First-principles data

Q: What does SevenNet-l3i5 (machine-learned potential) give for BaPbHf$_{2}$O$_{6}$ (P4/mmm)?
A: The lowest Γ-point phonon frequency excluding acoustic modes (imaginary reported as negative) is -79.91 cm⁻¹.

Task: estimate the GFN1-xTB (tight binding) result for WMo$_{3}$S$_{8}$ (Pmm2) (remark: doubtful: it relaxed to a cell whose proportions differ from the given one's by over 8%).
Answer: lowest Γ-point phonon frequency excluding acoustic modes (imaginary reported as negative) 21.71 cm⁻¹